Calculated properties

transition-state theory on optB88-vdW//r2SCAN+rVV10 gives the reaction [C6H6N]* + HfCpCl3 → Cl* + [C6H6N]Hf(C5H5)Cl2 (HfCpCl3 = trichloro(cyclopentadienyl)hafnium) at a full inhibitor layer of aniline (bound by aniline + OH* → C6H6N* + H2O; 4.2 per nm²), less one molecule per cell, on a-HfO2 with a surface OH coverage of 6.7 per nm² (1.19 nm² cell, gas at 10 Pa) (remark: not checked against measurements; from a constrained structure, not a true saddle; one patch of a glass that a learned potential made; with estimated vibrations) a log10 of the net rate per site in s⁻¹, ignoring competing reactions (150 °C) of -1.7, a log10 of the net rate per site in s⁻¹, ignoring competing reactions (250 °C) of -1.8 and a log10 of the net rate per site in s⁻¹, ignoring competing reactions (350 °C) of -1.8.